DFT results

r2SCAN gives LiY4Ni3 [I4/mmm] a B0 of 69 GPa.
r2SCAN, at 300 K with vibrations predicts that Mg2GeSiP4 [I-4] has an equilibrium volume at 300 K (r2SCAN + phonons) of 21.58 Å³ per atom.
r2SCAN predicts that the (101) surface of TaCo2Al5 [I4/mmm] (no spin) has a surface formation energy of 2.33 J/m^2.
r2SCAN+U gives NaMgVO4 [Cmcm] a static dielectric constant ε0 of 12.8.